{"compound": "Ti5Co", "space_group": "R-3m", "method": "PET-OMat-S (machine-learned potential)", "elastic Debye temperature [K]": 433.9}